According to vdW-DF-cx, Ir<sub>3</sub>Si<sub>4</sub> (space group R-3m) (remark: doubtful: it includes the strain energy of another functional's geometry) has an energy of formation of -0.48 eV per atom.

According to optB88-vdW, ZrTiNi<sub>4</sub>Te<sub>6</sub> (space group Pm) (remark: doubtful: it includes the strain energy of another functional's geometry) has an energy of formation of -0.42 eV per atom.

According to WC, BaLi<sub>2</sub>SiS<sub>3</sub>Se (space group P1) (remark: doubtful: it includes the strain energy of another functional's geometry) has an energy of formation of -1.38 eV per atom.

According to r2SCAN+D3(BJ), MgPb2Zn3Te6 (space group P3m1) (remark: doubtful: it includes the strain energy of another functional's geometry) has an energy of formation of -0.47 eV per atom.

According to r²SCAN, IrPbTe4 (space group P2/m) (remark: doubtful: it includes the strain energy of another functional's geometry) has an energy of formation of -0.21 eV per atom.

At the r²SCAN level, Mn4Fe5Si3 (space group Imm2) shows an energy of formation of -0.20 eV per atom.

At the LDA level, ZnHfN2 (space group I41/amd) shows an energy of formation of -1.20 eV per atom.

At the TM level, TaVSSe<sub>3</sub> (space group P3m1) (remark: doubtful: it includes the strain energy of another functional's geometry) shows an energy of formation of -0.86 eV per atom.

At the PET-MAD-S 1.6 (machine-learned potential) level, cubic K<sub>2</sub>SnBr<sub>6</sub> (space group Fm-3m) shows an energy of formation of -1.48 eV per atom. When K2SnBr6 (phase not stated) is measured, the formation enthalpy is -1218 kJ/mol (298 K).

According to MACE-MPA-0 (machine-learned potential), MgZnMo<sub>2</sub>P<sub>4</sub> (space group P-3m1) has an energy of formation of -0.39 eV per atom.

According to r²SCAN, KTiTe<sub>2</sub> (space group R3m) has an energy of formation of -1.03 eV per atom.

According to r²SCAN, SrW2Se6 (space group C2/m) has an energy of formation of -0.72 eV per atom.

According to LAK, RbNaBi<sub>2</sub>Ti<sub>4</sub>O<sub>12</sub> (space group Amm2) (remark: doubtful: it includes the strain energy of another functional's geometry) has an energy of formation of -2.70 eV per atom.

According to SevenNet-0 (machine-learned potential), W<sub>2</sub>TiMoS<sub>8</sub> (space group Pmm2) (remark: doubtful: it includes the strain energy of another functional's geometry) has an energy of formation of -0.95 eV per atom.

According to GGA-PBEsol, Mn<sub>3</sub>NP (space group Cmcm) has an energy of formation of -0.55 eV per atom.

According to PET-OMat-S (machine-learned potential), In<sub>4</sub>SbAs<sub>3</sub>Sn<sub>4</sub>S<sub>4</sub> (space group R3m) has an energy of formation of -0.21 eV per atom.

At the r²SCAN level, Fe<sub>3</sub>GeN (space group Cmcm) (remark: doubtful: it includes the strain energy of another functional's geometry) shows an energy of formation of 0.09 eV per atom.

According to PET-OMAD-S (machine-learned potential), CuIn3Bi3 (space group Fmm2) (remark: doubtful: it relaxed to a cell whose proportions differ from the given one's by over 8%) has an energy of formation of 0.09 eV per atom.

At the GGA-PBEsol level, Ag5SbTe4 (space group C2/m) shows an energy of formation of 0.02 eV per atom.

At the GGA-PBEsol level, Nb6GaCo (space group Pm-3) shows an energy of formation of -0.15 eV per atom.

At the HSE level, CuInSnTe<sub>4</sub> (space group I-4) shows an energy of formation of -0.32 eV per atom.

According to SevenNet-0 (machine-learned potential), Cs2NaNbOCl5 (space group I4mm) has an energy of formation of -1.89 eV per atom.

At the SevenNet-0 (machine-learned potential) level, LiAuH2 (space group R-3m) shows an energy of formation of -0.18 eV per atom.

At the r²SCAN level, cubic Mg<sub>2</sub>Ge shows an energy of formation of -0.35 eV per atom. Experiment gives Mg2Ge (Fm-3m) a formation enthalpy of -115.2 kJ/mol (cubic, 298 K).

According to HSE, TaNi<sub>2</sub>Si<sub>2</sub> (space group I4/mmm) (remark: doubtful: it includes the strain energy of another functional's geometry) has an energy of formation of -0.57 eV per atom.

According to rSCAN, RaAgSCl (space group P4/nmm) has an energy of formation of -1.59 eV per atom.

According to WC, Y<sub>6</sub>PdIn<sub>2</sub> (space group P-62m) (remark: doubtful: it includes the strain energy of another functional's geometry) has an energy of formation of -0.46 eV per atom.

According to LDA, Mg<sub>2</sub>Sc<sub>2</sub>Co (space group I4/mmm) has an energy of formation of -0.20 eV per atom.

According to MACE-MPA-0 (machine-learned potential), W<sub>3</sub>ZrS<sub>6</sub>Te<sub>2</sub> (space group Imm2) (remark: doubtful: it includes the strain energy of another functional's geometry) has an energy of formation of -0.71 eV per atom.

At the LDA level, Ga<sub>4</sub>B<sub>3</sub>As<sub>7</sub> (space group R3) (remark: doubtful: it includes the strain energy of another functional's geometry) shows an energy of formation of -0.08 eV per atom.

At the GGA-PBEsol level, Cr<sub>2</sub>InC (space group R3m) shows an energy of formation of -0.02 eV per atom.

According to MACE-MPA-0 (machine-learned potential), NbCu3 (space group Fm-3m) has an energy of formation of 0.11 eV per atom.